Calculated properties

Task: estimate the result of a mean-field microkinetic model on RPBE//rev-vdW-DF2 (worse than guessing on published processes) for the thermal ALD recipe for Mo on Mo(111) that pulses MoCp(CO)2(NO), O₃ and H₂ in that order (doses: 10 Pa for 2 s then 100 Pa for 10 s then 100 Pa for 10 s, with 5 s purges) (remark: this model missed its lab check; the precursor already loosens a ligand as it lands; the model has no sink for the precursor's carbon, so any that stays limits growth; no sign that the precursor is stable; saturation is unsure, as dense layers rebuild the surface; the window has gaps).
Answer: upper edge of the ALD window within the scanned range of 50 to 400 °C 400 °C

Q: What does a mean-field microkinetic model on optB88-vdW//rev-vdW-DF2 (worse than guessing on published processes) give for the Co(Me-amd)2 + O₂ thermal ALD process for Co on Co(0001) (doses: 10 Pa for 2 s then 100 Pa for 10 s, with 5 s purges, Me-amd: N,N'-dimethylacetamidinate) (remark: this model missed its lab check; the growth of metal is probably false, as such processes give oxides; the model has no sink for the precursor's carbon, so any that stays limits growth; no sign that the precursor is stable; saturation is unsure, as dense layers rebuild the surface)?
A: The upper edge of the ALD window within the scanned range of 50 to 400 °C is 400 °C.

Task: estimate the result of a mean-field microkinetic model on rev-vdW-DF2 (worse than guessing on published processes) for thermal ALD of Ir on Ir(100) from Ir(CH2CHCH2)(CO)3, then H2O (doses: 10 Pa for 2 s then 100 Pa for 10 s, with 5 s purges) (remark: this model missed its lab check; the precursor already loosens a ligand as it lands; the model has no sink for the precursor's carbon, so any that stays limits growth; no sign that the precursor is stable; rests on which adsorbates are assumed to crowd each other; the precursor may go on decomposing, so the real window may end far lower; the film may be impure; by-products leave only because the model's crowding weakens their binding).
Answer: upper edge of the ALD window within the scanned range of 50 to 400 °C 275 °C